Relaxed structures from a DFT study of these cases:
- F on N's site with added H near the interface of Si3N4 on the polar faces of GaN
- F on N's site near the interface of Si3N4 on the polar faces of GaN

They can include metastable forms and reference structures, such as a clean host or a free molecule. Learned potentials proposed many of the starting structures, and made any amorphous part.

A periodic cell (FGa75H21N145Si50, charge +1, net moment 1 μB), relaxed in HSE06:
292
Lattice="11.4786 0 0 -0.4415 11.4701 0 -0.2932 -0.2245 23.9293" pbc="T T T"
H 7.241 10.294 0.026
N 10.163 1.232 0.444
N 0.031 6.63 0.541
N 9.186 4.406 0.685
N 6.996 1.966 0.819
N 3.841 2.715 0.837
N 0.765 3.566 0.834
N 6.134 4.982 0.762
N 2.167 8.859 0.836
N 10.539 9.635 0.792
N 4.306 11.089 0.776
N 1.686 0.434 0.863
N 3.056 5.777 0.887
N 8.307 7.358 0.934
N 5.267 8.08 0.903
N 7.418 10.401 1.013
Ga 8.742 2.499 1.246
Ga 9.231 10.973 1.313
Ga 6.53 0.271 1.445
Ga 3.378 0.903 1.449
Ga 0.404 1.683 1.357
Ga 5.691 3.174 1.403
Ga 10.955 4.876 1.41
Ga 4.754 6.263 1.411
Ga 1.782 7.032 1.364
Ga 10.136 7.84 1.35
Ga 0.841 10.183 1.39
Ga 2.583 4.083 1.463
Ga 7.847 5.562 1.456
Ga 3.917 9.34 1.491
Ga 7.001 8.614 1.566
N 0.354 1.745 3.339
N 8.797 2.504 3.269
N 10.968 4.834 3.335
N 10.104 7.847 3.32
N 9.219 10.94 3.298
N 6.531 0.196 3.402
N 3.475 0.949 3.404
N 5.651 3.261 3.368
N 2.568 4.002 3.409
N 7.874 5.55 3.384
N 4.813 6.319 3.386
N 1.69 7.092 3.355
N 3.907 9.366 3.413
N 0.813 10.124 3.366
N 7.002 8.613 3.475
Ga 7.011 1.998 3.946
Ga 1.681 0.453 3.978
Ga 10.092 1.238 3.987
Ga 3.898 2.734 4.022
Ga 0.801 3.511 3.994
Ga 9.215 4.265 3.969
Ga 6.096 5.029 4.009
Ga 3.022 5.807 3.974
Ga -0.051 6.6 4.01
Ga 8.351 7.334 4.016
Ga 2.119 8.864 4.019
Ga 10.53 9.651 3.969
Ga 7.456 10.434 3.999
Ga 5.222 8.084 4.05
Ga 4.342 11.159 4.051
N 7.005 1.989 5.927
N 9.218 4.269 5.927
N 3.019 5.808 5.948
N 10.527 9.651 5.937
N 1.684 0.459 5.959
N 10.092 1.223 5.957
N 3.895 2.743 5.976
N 0.804 3.514 5.955
N 6.102 5.03 5.956
N -0.066 6.581 5.964
N 8.338 7.343 5.979
N 5.216 8.097 5.991
N 2.125 8.877 5.973
N 7.453 10.422 5.958
N 4.34 11.16 6
Ga 7.874 5.525 6.524
Ga 6.984 8.642 6.543
Ga 6.554 0.214 6.59
Ga 3.441 0.966 6.613
Ga 0.379 1.734 6.617
Ga 8.76 2.488 6.576
Ga 5.665 3.238 6.58
Ga 2.573 4.026 6.592
Ga 10.978 4.789 6.588
Ga 4.777 6.3 6.594
Ga 1.712 7.088 6.591
Ga 10.118 7.883 6.575
Ga 3.886 9.376 6.608
Ga 0.808 10.156 6.617
Ga 9.217 10.914 6.605
N 8.754 2.497 8.536
N 5.658 3.232 8.537
N 10.983 4.8 8.55
N 7.866 5.541 8.478
N 1.708 7.095 8.539
N 6.984 8.638 8.515
N 6.546 0.194 8.56
N 3.443 0.965 8.572
N 0.387 1.734 8.595
N 2.571 4.025 8.556
N 4.786 6.293 8.553
N 10.1 7.907 8.562
N 3.888 9.36 8.553
N 0.808 10.15 8.594
N 9.215 10.91 8.573
Ga 8.317 7.343 8.879
Ga 9.203 4.293 9.116
Ga 6.107 5.005 9.146
Ga 5.22 8.086 9.142
Ga 10.087 1.232 9.188
Ga 6.987 1.981 9.179
Ga 3.884 2.749 9.205
Ga 0.829 3.52 9.238
Ga 3.004 5.804 9.197
Ga -0.055 6.604 9.15
Ga 2.128 8.866 9.222
Ga 7.448 10.41 9.174
Ga 4.315 11.145 9.172
Ga 1.705 0.448 9.278
Ga 10.545 9.696 9.304
F 7.788 7.093 10.812
N 9.185 4.349 11.049
N 10.064 1.252 11.129
N 6.078 4.933 11.109
N 2.998 5.812 11.146
N -0.065 6.662 11.071
N 5.232 8.062 11.088
N 4.283 11.098 11.114
N 6.99 1.968 11.154
N 3.866 2.754 11.162
N 0.812 3.55 11.235
N 2.141 8.845 11.183
N 7.445 10.408 11.153
N 1.73 0.455 11.26
N 10.612 9.828 11.341
Ga 6.471 0.178 11.717
Ga 8.78 2.548 11.697
Ga 10.954 4.895 11.659
Ga 4.779 6.252 11.714
Ga 0.355 1.727 11.844
Ga 5.619 3.173 11.782
Ga 7.766 5.385 11.809
Ga 1.68 7.066 11.826
Ga 10.165 8.003 11.782
Ga 6.896 8.708 11.773
Ga 3.911 9.296 11.757
Ga 3.489 0.971 11.86
Ga 2.591 4.061 11.926
Ga 9.148 11.019 11.891
Ga 0.97 10.148 12.031
H 3.775 1.113 13.444
H 0.196 1.528 13.384
N 8.951 2.962 13.546
N 6.125 -0.002 13.551
N 10.822 5.201 13.594
N 8.131 5.781 13.61
N 5.042 6.072 13.6
N 6.997 8.242 13.578
N 1.419 7.134 13.748
N 10.036 7.831 13.667
N 4.075 8.665 13.745
N 2.951 4.276 13.8
N 9.04 0.003 13.939
N 5.574 3.111 13.866
H 0.012 4.533 14.009
N 1.594 9.822 13.966
H 6.545 3.356 14.084
Si 9.198 4.572 14.092
Si 8.436 7.427 14.147
H 4.29 9.593 14.138
Si 5.496 7.579 14.205
Si -0.187 6.83 14.29
Si 4.554 4.626 14.365
H 0.469 2.648 14.473
Si 2.399 8.34 14.494
H 9.34 10.986 14.494
Si 5.602 1.321 14.586
Si 6.976 11.189 14.633
Si 8.849 1.726 14.718
N 0.565 3.398 15.159
N 7.267 1.379 15.28
Si 2.186 3.907 15.28
Si 0.912 10.597 15.261
N 1.533 0.804 15.508
N 10.687 10.644 15.676
N 3.381 2.736 15.843
N 9.221 4.326 15.751
N 4.667 0.456 15.902
N 10.115 1.837 15.904
N 5.706 7.642 15.905
N 8.476 7.845 15.852
N 6.602 10.167 15.921
N -0.377 6.774 16.026
N 4.711 4.824 16.089
Si 10.631 3.456 16.183
N 2.818 8.037 16.175
Si -0.088 0.8 16.285
Si 3.031 1.176 16.283
H 9.06 5.106 16.374
N 1.959 5.251 16.407
Si 7.05 8.583 16.445
Si 9.816 7.575 16.904
Si 4.389 7.923 16.908
N 1.299 10.021 16.895
Si 5.284 10.86 16.923
Si 4.542 3.334 16.988
H 6.423 2.045 17.07
Si 3.454 5.389 17.209
Si 0.505 5.741 17.17
Si -0.354 10.193 17.3
N 4.258 9.572 17.522
N 11.081 4.207 17.621
Si 2.522 9.16 17.605
N 5.693 2.344 17.718
H 6.821 6.044 17.845
N 2.597 1.355 17.924
N 10.309 8.909 17.935
N -0.136 0.31 18.001
N 9.409 6.424 18.092
N 4.078 6.692 18.102
N 6.851 0.114 18.172
N 3.508 3.997 18.203
N 7.093 8.764 18.153
H 2.057 0.613 18.34
N 0.612 6.744 18.593
H 8.733 2.144 18.717
Si 7.938 5.987 18.803
Si 2.686 2.724 18.944
Si 7.376 10.358 18.88
N 9.662 2.205 19.119
Si 10.071 3.885 19.06
Si 5.904 1.272 19.156
N 8.367 4.423 19.345
N 2.121 8.842 19.333
Si 10.375 0.68 19.422
Si 10.576 6.509 19.381
N 8.987 10.669 19.494
Si 10.116 9.293 19.638
Si 6.511 8.12 19.722
Si 4.288 6.272 19.828
Si 1.613 7.262 19.942
N 4.987 -0.077 19.953
N 1.318 3.028 19.972
N 3.838 2.28 20.111
N 10.943 4.974 20.08
N 5.436 4.897 20.179
N 2.575 5.858 20.271
N 7.506 6.855 20.25
N 9.902 7.771 20.318
N 4.904 7.921 20.269
N 6.65 9.749 20.317
N 6.411 2.474 20.364
Si 7.12 4.042 20.441
N 2.149 0.317 20.501
Si 1.139 4.655 20.617
N -0.017 9.887 20.58
Si 1.728 10.061 20.574
Si 3.783 0.722 20.801
Si 4.908 3.356 20.759
Si 4.791 9.735 20.802
N 11 0.931 21.138
Si 1.141 1.597 21.054
H -0.375 10.698 21.099
N 0.702 7.359 21.549
Si 8.699 7.369 21.472
H 0.157 8.219 21.499
N 3.148 9.885 21.666
Si 7.27 10.088 21.916
N 8.378 0.275 22.149
N 7.369 4.299 22.177
N 0.781 4.827 22.325
N 8.206 8.737 22.325
N 4.523 3.627 22.414
N 9.551 6.022 22.362
N 5.538 10.143 22.401
H 7.573 0.821 22.47
N 4.08 0.934 22.475
Si 9.814 1.254 22.503
N 1.681 2.298 22.539
N 10.127 3.029 22.525
H 5.492 6.115 22.565
Si -0.162 6.231 22.643
Si 8.975 4.393 22.838
Si 5.79 4.718 22.939
Si 3.432 2.401 23.044
Si 0.384 3.348 23.041
Si 4.06 10.824 22.954
H 1.929 8.635 23.746
H 10.175 9.392 23.703
H 5.018 7.912 23.815
H 7.962 7.294 23.854

A periodic cell (FGa75H21N145Si50), relaxed in HSE06:
292
Lattice="11.4786 0 0 -0.4415 11.4701 0 -0.2932 -0.2245 23.9293" pbc="T T T"
H 7.271 10.277 0.026
N 10.165 1.22 0.446
N 0.031 6.623 0.542
N 9.186 4.397 0.683
N 6.997 1.95 0.812
N 3.839 2.704 0.837
N 0.765 3.558 0.833
N 6.133 4.972 0.764
N 2.168 8.848 0.849
N 10.542 9.626 0.8
N 4.306 11.077 0.777
N 1.687 0.419 0.864
N 3.055 5.77 0.885
N 8.308 7.349 0.932
N 5.269 8.071 0.903
N 7.425 10.389 1.015
Ga 8.742 2.486 1.25
Ga 9.236 10.959 1.334
Ga 0.407 1.672 1.362
Ga 5.694 3.159 1.404
Ga 10.956 4.868 1.415
Ga 4.753 6.255 1.419
Ga 1.78 7.021 1.377
Ga 10.136 7.831 1.361
Ga 0.841 10.172 1.409
Ga 6.536 0.255 1.45
Ga 3.378 0.89 1.455
Ga 2.585 4.075 1.468
Ga 7.848 5.552 1.459
Ga 3.92 9.328 1.502
Ga 7.002 8.603 1.571
N 0.357 1.729 3.34
N 8.803 2.483 3.264
N 10.974 4.824 3.336
N 10.106 7.832 3.322
N 9.223 10.917 3.315
N 6.539 0.173 3.406
N 3.478 0.931 3.406
N 5.655 3.241 3.362
N 2.572 3.989 3.409
N 7.877 5.533 3.378
N 4.814 6.309 3.388
N 1.688 7.078 3.364
N 3.914 9.349 3.422
N 0.812 10.107 3.382
N 7.006 8.596 3.472
Ga 1.684 0.437 3.991
Ga 10.096 1.218 3.997
Ga 7.016 1.978 3.95
Ga 3.901 2.719 4.024
Ga 0.805 3.498 3.999
Ga 9.219 4.247 3.968
Ga 6.097 5.012 4.007
Ga 3.024 5.795 3.985
Ga -0.056 6.592 4.034
Ga 8.354 7.319 4.027
Ga 2.126 8.848 4.034
Ga 10.53 9.623 4.004
Ga 7.459 10.405 4.029
Ga 5.237 8.071 4.074
Ga 4.348 11.143 4.061
N 7.011 1.963 5.921
N 9.231 4.242 5.91
N 6.099 5.008 5.939
N 1.688 0.437 5.965
N 10.1 1.194 5.96
N 3.898 2.724 5.971
N 0.813 3.496 5.954
N 3.019 5.795 5.951
N -0.075 6.577 5.985
N 8.342 7.314 5.963
N 5.241 8.082 6.012
N 2.136 8.86 5.983
N 10.525 9.611 5.97
N 7.459 10.38 5.986
N 4.347 11.142 6.004
Ga 7.881 5.508 6.522
Ga 6.565 0.186 6.602
Ga 3.448 0.949 6.619
Ga 0.383 1.717 6.623
Ga 8.768 2.468 6.573
Ga 5.673 3.22 6.576
Ga 2.581 4.01 6.597
Ga 10.983 4.775 6.588
Ga 4.786 6.283 6.598
Ga 1.709 7.072 6.604
Ga 7.024 8.584 6.63
Ga 3.903 9.355 6.622
Ga 0.809 10.132 6.63
Ga 9.22 10.888 6.63
Ga 10.073 7.846 6.665
N 7.862 5.447 8.416
N 8.768 2.454 8.521
N 5.657 3.199 8.522
N 11.004 4.786 8.541
N 4.792 6.279 8.546
N 6.556 0.17 8.562
N 3.45 0.952 8.573
N 0.397 1.721 8.597
N 2.585 4.013 8.556
N 1.714 7.082 8.55
N 10.044 7.861 8.638
N 7.033 8.569 8.591
N 3.903 9.344 8.566
N 0.817 10.133 8.604
N 9.223 10.886 8.598
Ga 9.216 4.258 9.094
Ga 6.119 4.976 9.132
Ga -0.064 6.6 9.148
Ga 5.25 8.066 9.147
Ga 10.096 1.211 9.196
Ga 6.997 1.965 9.171
Ga 3.899 2.738 9.21
Ga 0.841 3.512 9.235
Ga 3.021 5.794 9.198
Ga 2.142 8.853 9.227
Ga 7.451 10.373 9.204
Ga 4.327 11.134 9.177
Ga 1.714 0.439 9.279
Ga 8.266 7.162 9.297
Ga 10.547 9.656 9.306
N 9.237 4.317 11.014
N 10.081 1.264 11.133
N 6.995 2.001 11.14
N 6.122 4.959 11.079
N 3.04 5.815 11.149
N -0.023 6.668 11.079
N 5.257 8.066 11.095
N 4.285 11.111 11.12
N 3.906 2.775 11.166
N 0.846 3.559 11.231
N 2.162 8.85 11.193
N 7.406 10.506 11.176
N 1.764 0.493 11.259
F 8.67 8.348 11.301
N 10.687 9.875 11.36
Ga 7.902 5.724 11.462
Ga 10.965 4.887 11.637
Ga 6.463 0.24 11.721
Ga 8.78 2.581 11.679
Ga 4.845 6.242 11.706
Ga 0.366 1.746 11.839
Ga 5.673 3.241 11.771
Ga 1.738 7.053 11.831
Ga 6.865 8.792 11.806
Ga 3.931 9.305 11.756
Ga 3.52 1.006 11.859
Ga 2.62 4.066 11.92
Ga 10.447 8.071 11.893
Ga 9.149 11.041 11.879
Ga 1.028 10.204 12.024
H 0.228 1.541 13.382
H 3.794 1.144 13.454
N 8.938 2.973 13.529
N 8.145 5.84 13.464
N 6.11 0.019 13.554
N 10.823 5.213 13.57
N 5.036 6.09 13.608
N 6.985 8.288 13.604
N 10.059 7.851 13.694
N 2.953 4.286 13.804
N 1.421 7.151 13.751
N 4.075 8.682 13.752
N 9.028 0.023 13.941
N 5.577 3.135 13.873
H -0.006 4.533 13.99
Si 9.152 4.612 14
N 1.603 9.846 13.974
H 6.549 3.384 14.088
Si 8.429 7.428 14.112
H 4.292 9.613 14.139
Si 5.497 7.594 14.207
Si -0.182 6.82 14.302
Si 4.558 4.642 14.364
H 0.454 2.671 14.457
Si 2.402 8.36 14.494
H 9.326 11.008 14.497
Si 5.591 1.345 14.58
Si 6.964 11.207 14.63
Si 8.832 1.748 14.702
N 0.554 3.414 15.151
N 7.256 1.396 15.284
Si 2.179 3.915 15.274
Si 0.904 10.616 15.262
N 1.522 0.822 15.515
N 9.2 4.375 15.678
N 10.677 10.666 15.674
N 3.371 2.746 15.848
N 8.47 7.84 15.837
N 4.659 0.468 15.906
N 10.095 1.863 15.898
N 5.697 7.649 15.912
N 6.595 10.18 15.922
N -0.377 6.775 16.033
Si 10.595 3.493 16.14
N 4.705 4.833 16.095
N 2.811 8.048 16.179
Si -0.104 0.827 16.281
Si 3.025 1.185 16.285
H 9.027 5.148 16.305
N 1.95 5.252 16.414
Si 7.047 8.589 16.43
Si 9.806 7.579 16.894
Si 4.382 7.933 16.912
N 1.288 10.035 16.898
Si 5.276 10.869 16.918
Si 4.536 3.341 16.988
H 6.411 2.048 17.064
Si 3.447 5.394 17.21
Si 0.494 5.741 17.17
Si -0.368 10.209 17.294
N 4.25 9.582 17.527
N 11.042 4.217 17.599
Si 2.512 9.17 17.6
N 5.687 2.351 17.719
H 6.808 6.054 17.841
N 2.593 1.359 17.929
N 10.302 8.917 17.926
N -0.15 0.325 17.998
N 9.398 6.436 18.09
N 4.067 6.698 18.105
N 7.092 8.769 18.145
N 6.848 0.121 18.172
N 3.503 4.003 18.208
H 2.047 0.618 18.339
N 0.603 6.742 18.595
H 8.733 2.139 18.683
Si 7.928 5.993 18.795
Si 2.68 2.728 18.944
Si 7.371 10.361 18.874
Si 10.054 3.887 19.045
N 9.644 2.207 19.124
Si 5.903 1.276 19.153
N 8.352 4.427 19.335
N 2.112 8.843 19.331
Si 10.364 0.686 19.421
Si 10.565 6.51 19.377
N 8.981 10.672 19.493
Si 10.11 9.295 19.63
Si 6.506 8.124 19.713
Si 4.279 6.275 19.826
Si 1.604 7.263 19.941
N 4.983 -0.07 19.952
N 1.305 3.029 19.966
N 3.821 2.287 20.124
N 10.929 4.971 20.07
N 5.428 4.901 20.181
N 7.5 6.859 20.246
N 2.566 5.86 20.272
N 9.897 7.774 20.316
N 4.9 7.925 20.266
N 6.644 9.752 20.311
N 6.401 2.479 20.363
Si 7.111 4.046 20.438
N 2.143 0.317 20.501
Si 1.124 4.654 20.612
N -0.023 9.888 20.576
Si 1.722 10.061 20.571
Si 3.777 0.725 20.801
Si 4.899 3.36 20.761
Si 4.786 9.738 20.797
N 10.994 0.931 21.136
Si 1.135 1.598 21.051
H -0.382 10.7 21.093
Si 8.693 7.37 21.468
H 0.147 8.217 21.499
N 0.695 7.359 21.55
N 3.144 9.885 21.662
Si 7.264 10.088 21.912
N 8.373 0.273 22.15
N 7.366 4.299 22.174
N 0.771 4.823 22.32
N 8.199 8.738 22.32
N 4.52 3.624 22.417
N 9.546 6.021 22.359
N 5.534 10.143 22.395
H 7.572 0.815 22.49
N 4.076 0.929 22.476
Si 9.811 1.248 22.507
N 1.678 2.296 22.536
N 10.124 3.024 22.525
H 5.49 6.109 22.568
Si -0.167 6.229 22.646
Si 8.972 4.389 22.839
Si 5.788 4.713 22.944
Si 3.428 2.396 23.046
Si 0.381 3.345 23.042
Si 4.056 10.819 22.956
H 10.181 9.389 23.711
H 5.017 7.903 23.815
H 1.926 8.627 23.759
H 7.966 7.283 23.853

A periodic cell (FGa75H22N145Si50, charge +1), relaxed in r2SCAN:
293
Lattice="11.4786 0 0 -0.4415 11.4701 0 -0.2932 -0.2245 23.9293" pbc="T T T"
H 7.253 10.29 0.026
N 10.16 1.228 0.445
N 0.032 6.629 0.548
N 9.184 4.402 0.688
N 1.684 0.428 0.845
N 6.993 1.961 0.796
N 3.837 2.712 0.84
N 0.762 3.564 0.838
N 6.131 4.979 0.767
N 2.166 8.855 0.836
N 10.538 9.632 0.788
N 4.302 11.088 0.782
N 3.055 5.776 0.868
N 8.304 7.353 0.933
N 5.266 8.078 0.896
N 7.419 10.399 1.016
Ga 8.738 2.494 1.243
Ga 9.233 10.969 1.318
Ga 6.53 0.268 1.443
Ga 0.402 1.677 1.357
Ga 5.69 3.167 1.401
Ga 10.952 4.874 1.417
Ga 4.75 6.262 1.409
Ga 1.782 7.028 1.368
Ga 10.134 7.837 1.351
Ga 0.839 10.18 1.389
Ga 3.372 0.898 1.452
Ga 2.582 4.084 1.462
Ga 7.845 5.558 1.459
Ga 3.916 9.336 1.492
Ga 6.998 8.611 1.564
N 0.355 1.738 3.338
N 8.797 2.495 3.264
N 10.97 4.832 3.339
N 10.103 7.843 3.318
N 9.22 10.93 3.304
N 6.534 0.189 3.401
N 3.472 0.942 3.404
N 5.651 3.252 3.362
N 2.568 4.001 3.407
N 7.873 5.544 3.384
N 4.81 6.317 3.383
N 1.689 7.088 3.358
N 3.908 9.36 3.415
N 0.811 10.118 3.368
N 7.002 8.608 3.471
Ga 7.012 1.99 3.947
Ga 1.679 0.447 3.982
Ga 10.092 1.23 3.988
Ga 3.897 2.729 4.018
Ga 0.802 3.506 3.993
Ga 9.215 4.256 3.965
Ga 6.092 5.022 4.002
Ga 3.021 5.805 3.978
Ga -0.055 6.6 4.019
Ga 8.35 7.33 4.016
Ga 2.12 8.86 4.021
Ga 10.529 9.64 3.981
Ga 7.456 10.423 4.007
Ga 5.227 8.08 4.057
Ga 4.343 11.154 4.05
N 7.006 1.98 5.923
N 9.224 4.256 5.916
N 6.097 5.021 5.944
N 1.683 0.451 5.961
N 10.095 1.211 5.958
N 3.893 2.737 5.971
N 0.807 3.508 5.954
N 3.018 5.805 5.95
N -0.072 6.583 5.976
N 8.337 7.332 5.971
N 5.227 8.093 6
N 2.129 8.873 5.976
N 10.525 9.633 5.954
N 7.455 10.406 5.97
N 4.342 11.155 5.998
Ga 7.874 5.516 6.506
Ga 6.557 0.205 6.591
Ga 3.443 0.96 6.61
Ga 0.38 1.729 6.617
Ga 8.762 2.479 6.571
Ga 5.665 3.231 6.572
Ga 2.575 4.021 6.591
Ga 10.979 4.785 6.584
Ga 4.781 6.295 6.592
Ga 1.711 7.085 6.593
Ga 10.095 7.869 6.613
Ga 7.001 8.621 6.574
Ga 3.893 9.37 6.61
Ga 0.808 10.148 6.62
Ga 9.217 10.905 6.615
N 7.86 5.493 8.433
N 8.758 2.481 8.528
N 5.653 3.217 8.525
N 10.991 4.797 8.547
N 4.79 6.289 8.549
N 1.711 7.095 8.543
N 6.549 0.188 8.557
N 3.445 0.962 8.568
N 0.391 1.732 8.595
N 2.576 4.023 8.555
N 10.065 7.888 8.607
N 7.005 8.618 8.553
N 3.896 9.357 8.557
N 0.813 10.146 8.599
N 9.219 10.904 8.587
Ga 8.284 7.272 9.019
Ga 9.207 4.278 9.1
Ga 6.106 4.987 9.136
Ga -0.057 6.605 9.14
Ga 5.23 8.081 9.137
Ga 10.092 1.23 9.19
Ga 6.989 1.978 9.173
Ga 3.887 2.745 9.205
Ga 0.834 3.52 9.236
Ga 3.011 5.802 9.191
Ga 2.136 8.866 9.222
Ga 7.449 10.411 9.194
Ga 4.319 11.146 9.171
Ga 1.71 0.45 9.276
Ga 10.549 9.69 9.304
H 7.732 6.666 10.581
N 9.203 4.342 11.03
N 10.077 1.273 11.129
N 6.989 1.999 11.146
N 6.059 4.918 11.095
N 3.016 5.816 11.142
N -0.051 6.675 11.069
N 5.275 8.06 11.082
N 4.283 11.111 11.113
N 3.87 2.762 11.162
N 0.823 3.565 11.235
F 8.667 8.257 11.178
N 2.161 8.851 11.187
N 7.422 10.504 11.167
N 1.749 0.489 11.258
N 10.671 9.882 11.357
Ga 6.461 0.23 11.721
Ga 8.778 2.567 11.688
Ga 10.955 4.897 11.652
Ga 7.784 5.479 11.685
Ga 4.806 6.25 11.709
Ga 0.362 1.746 11.849
Ga 5.623 3.191 11.785
Ga 1.72 7.06 11.826
Ga 6.878 8.807 11.796
Ga 3.935 9.304 11.754
Ga 3.502 0.992 11.865
Ga 2.6 4.065 11.926
Ga 10.432 8.086 11.883
Ga 9.151 11.054 11.896
Ga 1.025 10.201 12.032
H 3.791 1.13 13.448
H 0.217 1.534 13.383
N 8.948 2.969 13.537
N 8.136 5.811 13.535
N 6.111 -0.004 13.55
N 10.821 5.212 13.582
N 5.039 6.091 13.599
N 6.997 8.269 13.575
N 1.421 7.147 13.743
N 10.049 7.841 13.677
N 4.081 8.683 13.741
N 2.952 4.285 13.799
N 9.037 0.009 13.935
N 5.573 3.127 13.863
H 0.005 4.532 13.997
N 1.604 9.841 13.966
H 6.549 3.369 14.076
Si 9.176 4.59 14.054
Si 8.431 7.437 14.128
H 4.295 9.616 14.13
Si 5.5 7.596 14.204
Si -0.178 6.824 14.306
Si 4.559 4.642 14.361
H 0.452 2.661 14.457
Si 2.406 8.354 14.492
H 9.337 10.991 14.494
Si 5.585 1.325 14.581
Si 6.969 11.194 14.628
Si 8.836 1.736 14.71
N 0.552 3.409 15.147
N 7.257 1.388 15.274
Si 2.179 3.905 15.272
Si 0.903 10.609 15.258
N 1.52 0.816 15.505
N 9.205 4.357 15.721
N 10.675 10.649 15.672
N 3.375 2.736 15.843
N 8.476 7.844 15.84
N 4.657 0.451 15.905
N 10.096 1.849 15.904
N 5.705 7.648 15.904
N 6.6 10.171 15.918
N -0.373 6.779 16.033
N 4.716 4.83 16.087
Si 10.611 3.473 16.168
N 2.816 8.043 16.169
Si -0.105 0.811 16.285
Si 3.021 1.177 16.284
H 9.038 5.133 16.349
N 1.958 5.253 16.401
Si 7.051 8.586 16.443
Si 9.81 7.579 16.903
Si 4.386 7.924 16.908
N 1.293 10.026 16.893
Si 5.279 10.861 16.924
Si 4.545 3.337 16.985
H 6.432 2.061 17.069
Si 3.455 5.39 17.207
Si 0.51 5.74 17.173
Si -0.362 10.198 17.297
N 4.257 9.573 17.531
N 11.067 4.207 17.613
Si 2.516 9.167 17.609
N 5.7 2.355 17.72
H 6.814 6.04 17.837
N 2.594 1.351 17.928
N 10.305 8.913 17.935
N -0.146 0.316 18
N 9.398 6.43 18.088
N 4.074 6.694 18.102
N 6.859 0.115 18.171
N 3.501 3.997 18.197
N 7.096 8.762 18.151
H 2.053 0.609 18.345
N 0.609 6.742 18.597
H 8.732 2.133 18.675
Si 7.928 5.984 18.798
Si 2.676 2.727 18.941
Si 7.378 10.357 18.884
N 9.644 2.199 19.122
Si 10.06 3.878 19.059
Si 5.916 1.269 19.156
N 8.357 4.419 19.337
N 2.112 8.845 19.336
Si 10.365 0.68 19.423
Si 10.568 6.505 19.379
N 8.985 10.666 19.502
Si 10.114 9.29 19.646
Si 6.508 8.12 19.723
Si 4.284 6.271 19.832
N 4.981 -0.073 19.951
N 1.302 3.023 19.966
Si 1.61 7.264 19.951
N 3.821 2.293 20.119
N 10.931 4.969 20.078
N 5.432 4.895 20.169
N 7.503 6.855 20.249
N 2.571 5.856 20.274
N 9.901 7.766 20.319
N 4.899 7.919 20.273
N 6.645 9.749 20.318
N 6.406 2.467 20.372
Si 7.119 4.032 20.441
N 2.146 0.316 20.506
Si 1.128 4.648 20.618
N -0.024 9.884 20.595
Si 1.721 10.061 20.585
Si 3.78 0.733 20.798
Si 4.9 3.361 20.76
Si 4.784 9.731 20.806
N 10.992 0.931 21.136
Si 1.133 1.592 21.056
H -0.385 10.697 21.112
Si 8.697 7.368 21.476
H 0.166 8.229 21.525
N 0.708 7.365 21.567
N 3.14 9.872 21.677
Si 7.263 10.091 21.92
N 8.365 0.282 22.145
N 7.365 4.299 22.178
N 0.776 4.826 22.326
N 8.208 8.742 22.324
N 4.518 3.632 22.416
N 9.55 6.023 22.366
N 5.532 10.142 22.406
H 7.563 0.824 22.488
N 4.08 0.934 22.474
Si 9.805 1.254 22.5
N 1.676 2.296 22.539
N 10.122 3.029 22.522
H 5.495 6.119 22.567
Si -0.16 6.235 22.654
Si 8.971 4.392 22.84
Si 5.788 4.721 22.945
Si 3.429 2.401 23.047
Si 0.381 3.347 23.045
Si 4.053 10.822 22.961
H 1.929 8.628 23.743
H 10.173 9.391 23.696
H 5.014 7.912 23.806
H 7.956 7.284 23.851
